Simulation summary

crystal	space group	system	measured	functional	result
SnGeSi2O8	Imm2	-	-	SevenNet-l3i5 (machine-learned potential)	lowest optical phonon frequency at Γ (imaginary shown as negative) -132.0 cm⁻¹
Sr2PbTiO6	#99	-	-	DFT (PBEsol)	electron band mass 0.31 m_e
PbSnSe2	#25	-	-	DFT-LDA	cell volume per atom 26.6 Å3/atom
Mn3SnN	#221	-	Mn3SnN (perovskite, Pm-3m): saturation moment per atom = 0.396 μB (ferromagnetic, per Mn atom)	SCAN	magnetic moment per atom 2.08 μB/atom
YScO3	#156	-	-	SevenNet-l3i5+D3(BJ) (machine-learned potential)	cell volume per atom 12.4 Å3/atom
MnCr2S4	#12	-	-	DFT (PBEsol)	E_form -0.70 eV atom⁻¹
MnO2	Fd-3m	spins ferromagnetic	-	mBJ	magnetic moment per atom 1.00 μB/atom
Cr2CoV6O18	#2	-	-	PBE+U	magnetic moment per atom 0.33 μB/atom